Simulation summary

Calculations on V_O + 1H defect complex in a-InGaZnO4 (3 K/ps quench) (EF at the CBM, chemical potentials referenced to ½O2 and ½H2) with HSE06 (relaxed in HSE06) (remark: a learned potential made the glass; not checked against measurements) yield a site-to-site standard deviation of the formation energy in charge state +1 of 0.43 eV.